crystal; symmetry; case; functional; average DOS within approximately ±0.4 eV of the Fermi level [states/eV per atom]
Ta4B7P; P6/mmm; far pair; OFR2; 0.342
Ta3RhCo8; P2/m; -; rev-vdW-DF2; 1.032